HSE06@PBE run on rhombohedral OSSr2 (R-3m) finished: calculated smallest direct gap = 4.042 eV